Calculated properties

orthorhombic GeS, Li incorporated on the Ge sublattice, 6.25% Li; rev-vdW-DF2; lattice parameter a 10.53 Å; b 3.638 Å; unit cell dimension c 4.324 Å; average of the 3 shortest interatomic distances from the doping site 2.425 Å; volumetric strain based on volume per atom -0.616 %
WMoSe2Te2 (P3m1), Nb incorporated on the W sublattice, 1 in 4; rev-vdW-DF2; lattice parameter a 3.443 Å; unit cell dimension c 13.44 Å; average of the 6 shortest interatomic distances from the doping site 2.674 Å; volumetric strain based on volume per atom 0.317 %
W2MoSi6 (Fmmm), Ga substituting for Si (next to 1 Mo, 5 Si and 4 W), 1 in 18; PBEsol; lattice parameter a 4.528 Å; b 7.864 Å; unit cell dimension c 13.58 Å; average of the 10 shortest interatomic distances from the doping site 2.638 Å; volumetric strain based on volume per atom 0.636 %
chalcopyrite MgSiN2; PBEsol; lattice parameter a 4.609 Å; unit cell dimension c 7.994 Å; ρ_calc 3.146 g/cm3; mean distance to the closest neighbouring atom 1.840 Å; shortest interatomic distance 1.754 Å [observed: MgSiN2 (Pna21): density = 3.12 g/cm³ (X-ray density, X-ray powder diffraction)]